Computed values

rutile SnO2 (P4_2/mnm), substitutional calcium impurity at the tin site, charge 0, spin 1, about C2v symmetry, nucleus: Sn with 6 O at 2.00 to 2.13 Å, 2.13 Å from the atom with the most spin, mean of 2 alike; r2SCAN on HSE06 geometries (remark: the isotropic part lacks core polarization); isotropic ¹¹⁹Sn hyperfine coupling constant A_iso: 80.4 MHz; axial component b of the tin-119 hyperfine tensor (A∥ = A_iso + 2b): 2.47 MHz
β-Ga2O3 (C2/m), zinc–tin complex (Zn_Ga–Sn_Ga), charge +1, spin 1/2, on the Ga site with 4 O at a mean 1.84 Å and the Ga site with 6 O at a mean 2.00 Å, about Cs symmetry, nucleus: Sn with 6 O at 2.01 to 2.10 Å, part of the defect, 3.73 Å from the atom with the most spin; r2SCAN on HSE06 geometries (remark: the isotropic part lacks core polarization); isotropic ¹¹⁹Sn hyperfine coupling constant A_iso: 13.2 MHz; axial component b of the tin-119 hyperfine tensor (A∥ = A_iso + 2b): -0.17 MHz
diamond cubic Si (Fd-3m), tin–gold complex (Sn_Si–Au_Si), charge 0, spin 1/2, about Cs symmetry, nucleus: Sn with 3 Si at 2.54 to 2.55 Å and 1 Au at 2.67 Å, part of the defect, 3.83 Å from the atom with the most spin; DD-PBE0 on HSE06 geometries (remark: the isotropic part lacks core polarization); isotropic ¹¹⁹Sn hyperfine coupling constant A_iso: 53.8 MHz; axial component b of the tin-119 hyperfine tensor (A∥ = A_iso + 2b): 9.27 MHz